Calculated properties

Ni5Al6O14 [P2/m, #10], temperature: 300 / Boltzmann equation in r2SCAN / average phonon broadening relative to mode frequency at 300 K from the BTE with the r2SCAN functional 1.00 % / wave-like tunneling fraction of the lattice thermal conductivity at 300 K from the Boltzmann transport equation with r2SCAN 6.63 %